First-principles data

r2SCAN+rVV10 predicts that monoclinic TlHfS2Cl [P21/m] has a number of electrons in occupied 3p states per Cl atom of 5.4 and an occupied Cl 3p band centre relative to the VBM of -2.88 eV.
r2SCAN+U shifted to the HSE06 gap predicts that tetragonal CuNiFeF6 [P42nm] has an ordinary-ray index of refraction at a wavelength of 589 nm of 1.05 and an index of refraction for c-polarized light (589 nm) of 0.74.